Computed values

Within DFT-HSE06, BiAl₃O₆ (P3̄) is found to have a calculated band gap E_g of 4.22 eV.
BiSb3Se6 (Pmn21) was studied in DFT-HSE06, where its calculated band gap E_g equals 1.32 eV.